Simulation summary

RPBE//r²SCAN+rVV10 predicts that the reaction O-AlMe(OiPr)* + NH2 → O-AlMe(OCMe2)* + NH3 (hydrogen abstraction by a radical; following O-H* + AlMe2(OiPr) → O-AlMe(OiPr)* + CH4; the grafted Al is bonded to one O and one OH of the surface) on α-cristobalite SiO<sub>2</sub>(101) with a single-silanol density of 4.9 nm⁻² (cell area 1.63 nm²) (remark: not checked against measurements; depends by tenths of an eV on whether the radical is hydrogen-bonded; depends on whether the radical takes a hydrogen bond; the saddle may be that of another motion) has an activation energy from the adsorbed state of 0.02 eV and an energy of the transition state with respect to the infinitely separated reactants of -0.36 eV.